First-principles data

crystal	space group	case	functional	remark	change in the rigid work of separation per Al atom (from the pure crystal's) [eV]	peak traction (in rigid separation, estimated at r2SCAN's peak opening) [GPa]	relative change in the peak traction (from the pure crystal's, estimated at r2SCAN's peak opening) [%]
Cu	Fm-3m	cleavage through a sheet of Al on Cu sites in the (111) plane, 18.09 Al per nm² or 1 per primitive cell of the plane, neutral cell, cut between atomic planes 2.06 Å apart	RPBE on rescaled r²SCAN geometries	not checked against measurements	-0.11	16.4	-5.5